Calculated properties

| formula | symmetry | theory | shear modulus μ [GPa] | tensile modulus [GPa] | Poisson's ratio | mass density [g/cc] | bulk modulus [GPa] | universal anisotropy |
|---|---|---|---|---|---|---|---|---|
| Rh2TaIn | I4/mmm | r²SCAN | 78.4 | 211 | 0.34 | 13 | 222 | 1.1 |
| thallium gallium telluride (TlGaTe2) | I4/mcm | r2SCAN+rVV10 | 17.0 | 42.8 | 0.26 | 7.18 | 28.6 | 0.33 |
| ordered ScTe0.5S0.5 | R3m | r²SCAN | 54.8 | 136 | 0.24 | 4.91 | 85.5 | 0.17 |
| TiWCu | P4/nmm | r²SCAN | 90.1 | 234 | 0.30 | 11.2 | 194 | 0.05 |